First-principles data

Compound	Space group	Case	Functional	Result
AsGe8MoSi7Sn15	P1	-	r2SCAN	B0 57 GPa
AlO20Ti5WZr3	P-1	-	DD-r2SCANH with spin-orbit coupling	lowest direct band-to-band transition energy minus band gap in DD-r2SCANH 0.10 eV
(010)-oriented BN4PZn2 surface	Pc	-	r2SCAN	IP 5.81 eV
copper monoiodide	Pnma	-	r2SCAN	magnetization M 0.00 μB/atom
Mo2O11V2	Pmn2_1	-	r2SCAN	density ρ 3.87 g/cm³; E_hull (compound itself excluded from the hull) 31 meV/atom; cohesion energy 5.69 eV per atom
Br6Ni2Sn	P-31c	-	r2SCAN+rVV10	volume per atom 27.5 Å³/atom
BaPdSe2	Cmcm	-	r2SCAN	calculated band gap 0.34 eV
Cs2HgSe	Fm-3m	-	HSE06	calculated band gap 2.43 eV
(0001)-oriented LuNa3P6S18Y2 surface	P1	-	r2SCAN+rVV10	semi-local DFT ionization potential (IP) 7.06 eV; χ (semilocal DFT) 4.13 eV
RhAsSe	R-3	-	r2SCAN+rVV10	heat of formation -0.63 eV per atom
C4Hf4NNb	I4/m	-	r2SCAN	magnetization M 0.00 μB/atom
(10-1)-oriented I4KNa3Sr2Te2 surface	C2/m	against: InP	HSE06, as a correction to r2SCAN+rVV10	HSE06 ionisation potential (IP) 4.91 eV; E_vac − EC (HSE06) 1.31 eV
Mg4CoV3P16O48	P-1	-	r2SCAN+U	density ρ 3.02 g/cm³; E_hull (compound itself excluded from the hull) 6 meV/atom
Bi2CaO6	P-31m	-	HSE06	calculated band gap 2.63 eV
BaNi4O8	R-3m	-	HSE06	magnetization M 0.00 μB/atom
ordered Ga0.5Al0.5As	Pmc2_1	-	r2SCAN	volume per atom 22.8 Å³/atom
InGaSb2	I-42d	-	the study of doping limits (r2SCAN, against HSE06's band edges)	VBM-referenced Fermi energy at the hole-doping limit -0.76 eV; n-type doping limit below the CBM -0.61 eV
Ba3O7Zr2	I4/mmm	-	QSGW with the vertex	bandgap Eg (QSGW + vertex) 6.12 eV; Eg^dir (QSGW + vertex) 6.37 eV
Cu15O32V9	C2/m	-	r2SCAN	B0 101 GPa
N3TaTi2	P6_3/mmc	-	r2SCAN	volume per atom 9.9 Å³/atom
CuFe2Pd	P4mm	-	r2SCAN	maximum on-site magnetic moment 3.12 μB; net magnetization 1.42 T; absolute spin polarisation at the Fermi level 70 %; energetic preference for ferromagnetism over the lowest-lying alternative ordering 26 meV per magnetic atom
(21-31)-oriented CS14 surface	R-3m	-	r2SCAN+rVV10	surface energy per unit area 0.16 J/m²
K4NbAlAs4	I222	interstitial H	the study of a defect in HSE06 (with r2SCAN+rVV10's lattice and size correction)	donor ionisation energy EC − ED calculated with HSE06 0.57 eV; defect acceptor charge transition level (CTL) relative to EV from the HSE06 hybrid functional 0.79 eV; ionisation energy of the defect's deepest level with respect to the nearer band edge (HSE06) 0.57 eV; HSE06 formation energy of H_i⁺ at the VBM (H2 gas reference) 0.89 eV
AsMnO7Re	P-3	-	r2SCAN+U+rVV10	B0 66 GPa